Simulation summary

Compound & System & Functional & Remark & Isotropic ⁷³Ge hyperfine constant [MHz] & b(⁷³Ge) (hyperfine tensor with A∥ = a + 2b) [MHz] \\
\hline
Ge & V_Ge–F_i complex, at the measured lattice, charge -1, spin 1, about Cs symmetry, nucleus: Ge with 4 Ge at 2.45 to 2.50 Å, 2.5 Å from the atom with the most spin, mean of 2 alike & DD-PBE0 on HSE06 geometries & the ground state is unsure; probably depends on the cell's size; the isotropic part lacks core polarization & -8.18 & -0.72 \\